Q: What does r2SCAN+rVV10 give for 1T-SiTe2?
A: The DOS at the Fermi level is 0.49 per eV per atom.

Task: estimate the r2SCAN result for AlGaPd4Sc2 in P4/mmm.
Answer: N_3d(EF) of Sc in states/(eV·Sc atom) 0.60, N_4d(EF) of Pd in states/(eV·Pd atom) 0.24, N_4s(EF) of Ga in states/(eV·Ga atom) 0.056, N_4p(EF) of Ga in states/(eV·Ga atom) 0.53 and N_3p(EF) of Al in states/(eV·Al atom) 0.53

Task: estimate the r2SCAN result for Mg2K2PoO6 in C2/m.
Answer: magnitude of e²qQ/h at the Mg site 4.86 MHz, position of the highest-frequency peak in the magnesium NQR spectrum 1.43 MHz, principal component of the electric field gradient at the polonium site 9.97 ×10²¹ V/m² and asymmetry parameter η of the Po EFG tensor 0.11

Q: What does r2SCAN give for Pd2Mg in I4/mmm?
A: The minimum magnesium–palladium bond distance d_min is 2.68 Å.

Task: estimate the r2SCAN result for Sn3AgPd4Ba2 in P-4m2.
Answer: mean net atomic charge of Ba from Bader analysis 1.30 e, mean net atomic charge of Pd from Bader analysis -0.75 e, mean net atomic charge of Ag from Bader analysis -0.16 e and mean net atomic charge of Sn from Bader analysis 0.18 e

Q: What does HSE06 give for CrAgRb2Cl6 in Fm-3m?
A: The calculated smallest direct gap is 2.96 eV.

Task: estimate the r2SCAN result for Al3Cu2La2 in C2/m.
Answer: N_5d(EF) of La in states/(eV·La atom) 0.99, N_4f(EF) of La in states/(eV·La atom) 0.089, N_3d(EF) of Cu in states/(eV·Cu atom) 0.092 and N_3p(EF) of Al in states/(eV·Al atom) 0.32

Task: estimate the r2SCAN shifted to the HSE06 gap result for MgB7 in Imma.
Answer: calculated blueshift of the absorption onset from the bandgap 0.60 eV, direct-transition absorption onset at α = 10 × 10⁴ cm⁻¹ 2.96 eV, 589 nm absorption coefficient due to k-conserving transitions 0.00 per μm and limiting efficiency of a 0.5-micrometre-thick solar cell based on the direct absorption spectrum 6.9 %

Q: What does r2SCAN give for BaRhAl2 in Cmcm?
A: The minimum rhodium–aluminum bond distance d_min is 2.54 Å and the minimum barium–rhodium bond distance d_min is 3.13 Å.

Q: What does r2SCAN give for AlPt2CaSi in I-4m2?
A: The σ_abs/V for a small spherical nanoparticle in water at λ = 400–700 nm is 28 μm²/μm³ and the σ_abs/V for a small spherical nanoparticle in water at λ = 700–1350 nm is 3.6 μm²/μm³.

Task: estimate the r2SCAN result for GaFeTa4 in P4/mcc.
Answer: resistivity × MFP, worst axis 34.2 ×10⁻¹⁶ Ω m²

Q: What does r2SCAN give for Pt4Y3Ba8O18 in Pm-3m?
A: The N_5d(EF) of Ba in states/(eV·Ba atom) is 0.055, the N_4d(EF) of Y in states/(eV·Y atom) is 0.079, the N_5d(EF) of Pt in states/(eV·Pt atom) is 1.71 and the N_2p(EF) of O in states/(eV·O atom) is 0.32.

Q: What does r2SCAN+rVV10 give for BaAg2GeSe2S2 in C2?
A: The E above hull is 4 meV per atom, the crystal binding energy relative to isolated atoms is 3.91 eV/atom and the mass density is 5.42 g/cm3.

Task: estimate the r2SCAN result for HgAgSr2 in Amm2.
Answer: reflectance (λ = 450 nm) 49 %, reflectance (λ = 550 nm) 66 %, reflectance (λ = 633 nm) 70 % and reflectance (λ = 650 nm) 71 %

Q: What does r2SCAN+rVV10 shifted to the HSE06 gap give for TmTlTe2 in R-3m (remark: 4f levels left out)?
A: The calculated blueshift of the absorption onset from the bandgap is 1.62 eV, the direct-transition absorption onset at α = 10 × 10⁴ cm⁻¹ is 3.08 eV, the 589 nm absorption coefficient due to k-conserving transitions is 0.00 per μm and the limiting efficiency of a 0.5-micrometre-thick solar cell based on the direct absorption spectrum is 3.3 %.

Task: estimate the r2SCAN result for Ag3PdBa6 in P21/c.
Answer: magnetization M 0.04 μ_B/atom

Task: estimate the r2SCAN result for CaLa2Pt2 in P4/mbm.
Answer: σ_abs/V for a small spherical nanoparticle in water at λ = 400–700 nm 21 μm²/μm³ and σ_abs/V for a small spherical nanoparticle in water at λ = 700–1350 nm 5.9 μm²/μm³

Task: estimate the r2SCAN result for YCu4P3 in P4/nmm.
Answer: resistivity × MFP, worst axis 39.5 ×10⁻¹⁶ Ω m²

Q: What does r2SCAN give for Ga3Ni4Zr in R-3m?
A: The DOS at the Fermi level is 0.62 per eV per atom.

Task: estimate the r2SCAN+rVV10 result for YbLa2Se4 in I-42d.
Answer: E above hull 2 meV per atom, crystal binding energy relative to isolated atoms 5.41 eV/atom, mass density 7.06 g/cm3 and formation enthalpy with spin-orbit coupling -2.327 eV/atom

Q: What does r2SCAN give for Hf2ZrPd4Sb4 in I-42m?
A: The mean net atomic charge of Hf from Bader analysis is 1.75 e, the mean net atomic charge of Zr from Bader analysis is 1.70 e, the mean net atomic charge of Pd from Bader analysis is -1.03 e and the mean net atomic charge of Sb from Bader analysis is -0.27 e.

Task: estimate the r2SCAN+rVV10 result for C12H8Cl2N4Ni in P21/c.
Answer: E above hull 280 meV per atom, crystal binding energy relative to isolated atoms 5.15 eV/atom and mass density 1.77 g/cm3

Q: What does r2SCAN give for CuRuY4 in C2/c?
A: The principal component of the electric field gradient at the ruthenium site is 13.2 ×10²¹ V/m², the asymmetry parameter η of the Ru EFG tensor is 0.66, the magnitude of e²qQ/h at the Ru site is 147 MHz, the position of the highest-frequency peak in the ruthenium NQR spectrum is 41.1 MHz, the principal component of the electric field gradient at the copper site is 3.20 ×10²¹ V/m² and the asymmetry parameter η of the Cu EFG tensor is 0.56.

Task: estimate the r2SCAN result for Zn2PtLa8 in C2/m.
Answer: unscreened free-carrier plasma energy ħω_p 2.27 eV, smallest eigenvalue of the unscreened plasma frequency tensor 2.02 eV, position of the lowest plasmon resonance 10.79 eV, −ε1/ε2 at 633 nm 0.50, solar-weighted absorptance of an optically thick sample 33 % and fraction of daylight transmitted by a 10-nm-thick film 20 %

Q: What does r2SCAN give for In5Fe2Hf4 in P2/m?
A: The G is 59.8 GPa, the Young's modulus is 149 GPa, the Poisson's ratio (μ) is 0.25, the mass density is 10.5 g/cm3, the B is 98.7 GPa and the universal elastic anisotropy index is 0.28.

Q: What does r2SCAN give for Ni2Y2Ge3 in Cmcm?
A: The resistivity × MFP, worst axis is 39.9 ×10⁻¹⁶ Ω m².

Task: estimate the r2SCAN+rVV10 result for C18H18N4O6 in P1.
Answer: distance between nearest carbon atoms 1.38 Å

Q: What does r2SCAN give for Pd4LaTe2 in P42/mnm?
A: The occupation n_5s per Te atom is 1.6, the occupied Te 5s band centre relative to EF is -12.57 eV, the occupation n_5p per Te atom is 4.1 and the occupied Te 5p band centre relative to EF is -4.42 eV.

Q: What does r2SCAN+rVV10 give for half-Heusler LiMgBi in F-43m?
A: The G is 25.6 GPa, the Young's modulus is 62.0 GPa, the Poisson's ratio (μ) is 0.21, the mass density is 5.19 g/cm3, the B is 35.8 GPa and the universal elastic anisotropy index is 0.14.

Q: What does r2SCAN give for InZr2Sb2 in P4/mbm?
A: The occupation n_4d per Zr atom is 3.2, the occupied Zr 4d band centre relative to EF is -2.03 eV, the occupation n_5s per In atom is 1.4, the occupied In 5s band centre relative to EF is -5.27 eV, the occupation n_5p per In atom is 1.8 and the occupation n_5s per Sb atom is 1.5.

Task: estimate the r2SCAN result for ZnAg2F6 in P21/c.
Answer: occupation n_4d per Ag atom 9.3, Ag 4d-band center vs. VBM (occupied states) -2.21 eV, occupation n_3d per Zn atom 9.9, Zn 3d-band center vs. VBM (occupied states) -3.51 eV, occupation n_2p per F atom 5.7 and F 2p-band center vs. VBM (occupied states) -3.19 eV

Q: What does r2SCAN give for Ga2Co3CrV2 in Pn-3m?
A: The V atomic magnetic moment μ(V) is 0.41 μ_B, the Cr atomic magnetic moment μ(Cr) is -2.06 μ_B and the Co atomic magnetic moment μ(Co) is 0.90 μ_B.